Computed values

compound & method & ideal work of separation [J/m2] & shortest film–substrate distance [Å] & interface dipole [eV] \\
\hline
orthorhombic Sb$_{2}$Se$_{3}$(100) on a cation-ordered rock-salt Li$_{3}$NbO$_{4}$(110) substrate & r²SCAN+rVV10 & 0.28 & 2.26 & 0.62 \\